{"formula": "tetragonal Sr2ZrMnO6 (strontium zirconium manganese oxide)", "sg": "P4/mmm", "xc": "PBEsol", "remark": "not the ground state; doubtful: it includes the strain energy of another functional's geometry", "formation energy [eV per atom]": -2.86}
{"formula": "Cs2HgGeCl6", "sg": "Amm2", "case": "neutral Cu interstitial, 30-atom cell, from the pure elements", "xc": "SevenNet-l3i5 (machine-learned potential)", "formation energy [eV]": 1.45}
{"formula": "orthorhombic CdCaSSe", "sg": "Pmm2", "case": "substitutional Ga on the Cd site, 25% Ga substitution", "xc": "WC", "remark": "doubtful", "net spin moment of the cell [μB]": 0.178, "largest spin moment on one atom [μB]": 0.029}
{"formula": "trigonal InGa3S4 (indium gallium sulfide)", "sg": "P3m1", "case": "neutral vacancy on the S sublattice (site 3 of 4), periodic cell with 32 atoms", "xc": "PBE+D3(BJ)", "mean outward shift of the defect site's first shell of neighbours [Å]": -0.178, "largest shift of a host atom [Å]": 0.180}
{"formula": "trigonal GeSi3", "sg": "P3m1", "case": "neutral Ge on the Si site (next to 1 Ge and 3 Si), biaxial ε_∥ = -1.5% on (0001), 36 atoms/cell", "xc": "HSE06", "theoretical widest gap near the Fermi level [eV]": 0.976, "theoretical gap between filled and empty levels [eV]": 0.976}
{"formula": "rhombohedral Al2PAs", "sg": "R3m", "case": "neutral As on the P site, in-plane biaxial strain of +1.2%, (0001) orientation (pseudocubic {111}), 52-atom simulation cell", "xc": "PBEsol0", "remark": "doubtful", "theoretical gap between filled and empty levels [eV]": 2.934}
{"formula": "rhombohedral Al5PAs4", "sg": "R3m", "case": "neutral native P interstitial, periodic cell with 30 atoms", "xc": "PBE", "remark": "doubtful", "theoretical widest gap near the Fermi level [eV]": 0.472}
{"formula": "TaNSe", "sg": "P21/c", "case": "(010) surface, 8.6 Å film", "xc": "LDA", "electron affinity [eV]": 6.04}